Simulation summary

Crystal; System; Method; Remark; Lowest single-hop barrier from metal-bound H to hydroxyl, charge state +1 [eV]; Lowest barrier for a single H hop between metal atoms, charge state +1 [eV]
V_O + 1H defect complex in a-InGaZnO4 (270 K/ps quench); mean over sites; HISS; "a learned potential made the glass; not checked against measurements; in r2SCAN it would probably ionise first at some sites"; 1.60; 1.62